| compound | system | theory | result |
|---|---|---|---|
| gaseous POCl2⁺ | singlet, cation of: dichlorooxophosphorus | ωB97X-D3(BJ) | r(P-O) 1.433 Å; central atom–ligand distance d(P–Cl) 1.905 Å; angle between two P–Cl bonds 112 deg; Cl-P-O bond angle 124 deg |
| aqueous [PH(O)2-OCH2CH3]⁻ | before any attack on the bond shown by the dash | B3LYP-D4/C-PCM | length of the P–O bond to the leaving group 1.625 Å |
| first intermediate in the aqueous cleavage of the P-O bond of PO(OH)2-OSi(OH)3 (a cluster model of phosphosilicate glass) by HF with H3O⁺ | 3 further explicit waters, etchant at 1 mol/L, its parts already together, associative path; at this point: adduct | B3LYP-D4/C-PCM | length of the P–O bond to the leaving group 1.638 Å; new P–F bond length 1.710 Å; angle between the newly bound group and the leaving group at the reaction center 178 deg |
| transition state in the aqueous cleavage of the P-O bond of [P(O)(OH)2-OP(O)2(OH)]⁻ by water | 3 further explicit waters, in pure water, direct path with no adduct; at this point: P-O forms and P-O breaks | B3LYP-D4/C-PCM | length of the P–O bond to the leaving group 2.413 Å; imaginary frequency magnitude 174 cm⁻¹; r(P–O, forming) 2.513 Å; entering group–reaction centre–leaving group angle 176 deg |
| second transition state in the aqueous cleavage of the P-O bond of PO(OH)2-OPO(OH)2 (a cluster model of phosphosilicate glass) by HF with H3O⁺ | 3 further explicit waters, etchant at 1 mol/L, its parts already together, associative path; at this point: H transfer | B3LYP-D4/C-PCM | length of the P–O bond to the leaving group 1.778 Å; imaginary frequency magnitude 561 cm⁻¹ |
| second intermediate in the aqueous cleavage of the P-O bond of PO(OH)2-OSi(OH)3 (a cluster model of phosphosilicate glass) by HF with H3O⁺ | 3 further explicit waters, etchant at 1 mol/L, its parts already together, associative path; at this point: adduct | B3LYP-D4/C-PCM | length of the P–O bond to the leaving group 1.763 Å; new P–F bond length 1.691 Å; angle between the newly bound group and the leaving group at the reaction center 172 deg |
| gaseous P(OH)⁺ | doublet, cation of: hydroxophosphorus | ωB97X-D3(BJ) | r(P-O) 1.530 Å |
| second transition state in the aqueous cleavage of the P-O bond of PO(OH)2-OPO(OH)2 (a cluster model of phosphosilicate glass) by HF | 3 further explicit waters, etchant at 1 mol/L, associative path; at this point: H transfer | B3LYP-D4/C-PCM | length of the P–O bond to the leaving group 1.779 Å; imaginary frequency magnitude 827 cm⁻¹ |
| gaseous POCl2⁻ | singlet, anion of: dichlorooxophosphorus | ωB97X-D3(BJ) | r(P-O) 1.481 Å; central atom–ligand distance d(P–Cl) 2.228 Å; angle between two P–Cl bonds 95 deg; Cl-P-O bond angle 106 deg |
| second transition state in the aqueous cleavage of the P-O bond of PO(OH)2-OSi(OH)3 (a cluster model of phosphosilicate glass) by water (helped by H3PO4) | 3 further explicit waters, etchant at 1 mol/L, associative path; at this point: P-O breaks and 2 H transfers | B3LYP-D4/C-PCM | length of the P–O bond to the leaving group 2.106 Å; imaginary frequency magnitude 172 cm⁻¹ |
| gaseous POCl⁺ | doublet, cation of: chlorooxophosphorus | ωB97X-D3(BJ) | r(P-O) 1.449 Å; r(P-Cl) 1.929 Å; Cl-P-O bond angle 125 deg |
| gaseous POBr3⁻ | doublet, anion of: tribromooxophosphorus | ωB97X-D3(BJ) | r(P-O) 1.466 Å; shortest central atom–ligand distance d(P–Br) 2.345 Å; longest center-to-ligand P–Br distance 2.431 Å; narrowest Br–P–Br angle 106 deg; maximum bond angle θ(Br-P-Br) 119 deg; Br-P-O bond angle 109 deg |